Within r²SCAN, LaPaO4 [I41/amd] is found to have a formation energy of -3.97 eV/atom.
Within r²SCAN, Zr3Ir2Al [Fd-3m] is found to have a volume of 18.3 Å³/atom.